Calculated properties

| Formula | Space group | Theory | Cell volume per atom [Å³ per atom] |
|---|---|---|---|
| potassium lithium niobium oxide KLiNb₂O₆ | P4mm, no. 99 | HSE06+D3 | 12.4 |